Computed values

Q: What does r2SCAN+U give for triclinic Ti₄O₇ (space group P1)?
A: The closest Ti–O contact distance is 1.83 Å.

Task: estimate the r2SCAN+U result for a (001)-oriented monoclinic V₃O₇ surface (space group C2/c) (top layer O, then O and V₂O₂).
Answer: outward displacement of the outermost O atoms relative to the slab centre -0.12 Å

Q: What does r2SCAN with HSE06 band edges give for Ba vacancy in Ba2TmNbO6 (space group Fm-3m) (remark: further charges may be stable; 4f levels left out)?
A: The (2+/0) thermodynamic transition level above the valence band edge is 0.39 eV, the (2+/0) thermodynamic transition level below the conduction band edge is 4.11 eV, the (0/-) thermodynamic transition level above the valence band edge is 0.48 eV, the (0/-) thermodynamic transition level below the conduction band edge is 4.02 eV, the (-/2-) thermodynamic transition level above the valence band edge is 0.64 eV and the (-/2-) thermodynamic transition level below the conduction band edge is 3.85 eV.

Task: estimate the HSE result for a (011̄2)-oriented rhombohedral MoGaF₆ surface (space group R3̄) (top layer F, then 2 F, from the bulk band edges).
Answer: electron affinity χ 4.3 eV

Task: estimate the r²SCAN result for a randomly substituted solid solution of Sc₀.₇₃₃Ca₀.₂₆₇Ge (space group Cmcm).
Answer: average volume per atom 20 Å3/atom

Q: What does r2SCAN+rVV10 give for a (001)-oriented tetragonal In₂SbP surface (space group P4̄m2) (top layer In, then P)?
A: The work function φ is 3.7 eV.

Task: estimate the HSE result for a native dysprosium interstitial (Dyᵢ) in rhombohedral DyOF (remark: 4f levels left out).
Answer: (0/-) thermodynamic transition level above the valence band edge 5.94 eV and (0/-) thermodynamic transition level below the conduction band edge 0.72 eV

Q: What does r2SCAN+rVV10 give for HgCd3Te4 (space group I-42m)?
A: The hull distance is 3 meV/atom, the atomisation energy per atom is 2.27 eV atom⁻¹, the theoretical density is 6.28 g cm⁻³ and the formation energy with SOC is -0.423 eV atom⁻¹.

Q: What does r²SCAN give for a (001)-oriented orthorhombic Cr₂YSiC surface (space group Cmcm) (top layer YSi, then Cr)?
A: The work function φ is 3.6 eV.

Q: What does r2SCAN+rVV10 with HSE06 band edges give for bismuth on the sulfur site (Bi_S) in orthorhombic Bi₂La₄S₉ (space group Pnma) (Wyckoff 4c, x = 0.44, y = 0.25, z = 0.21, in the chemical potential limit that most favors the defect) (remark: further charges may be stable)?
A: The E_form at the VBM (q = +3) is -0.25 eV, the E_form at the VBM (q = +2) is 0.56 eV, the E_form at the VBM (q = +1) is 0.99 eV, the E_form at the VBM (q = 0) is 2.10 eV and the E_form at the VBM (q = -1) is 3.17 eV.

Q: What does HSE give for an antimony monovacancy (V_Sb) in cubic Al₃InSb₄ (space group P4̄3m) (remark: further charges may be stable)?
A: The (3+/+) thermodynamic transition level above the valence band edge is 0.05 eV, the (3+/+) thermodynamic transition level below the conduction band edge is 1.45 eV, the (+/-) thermodynamic transition level above the valence band edge is 0.76 eV, the (+/-) thermodynamic transition level below the conduction band edge is 0.75 eV, the (-/3-) thermodynamic transition level above the valence band edge is 1.48 eV and the (-/3-) thermodynamic transition level below the conduction band edge is 0.02 eV.

Q: What does r²SCAN give for the (10-11) surface of Ba2MnIr3O12 (space group R-3m) (ending in 3 O over MnIr2)?
A: The work function φ is 5.2 eV.